DFT results

Pb$_{3}$O$_{2}$(OH)$_{2}$·H$_{2}$O in No. 137, (101) surface plane, against: GaAs by HSE06, as a correction to r2SCAN+rVV10 -> HSE06 ionization potential 5.58 eV, EA (HSE06) 1.62 eV
brannerite-type magnesium metavanadate in No. 12 by r2SCAN+U+rVV10 -> shear elastic modulus 54 GPa, modulus of elasticity in tension 136 GPa
Bi$_{2}$SrO$_{4}$ in No. 135 by HSE -> computed E$_{g}$^dir 3.67 eV
Nb$_{2}$Sr$_{5}$O$_{10}$ in No. 7 by HSE -> computed E$_{g}$ 4.1 eV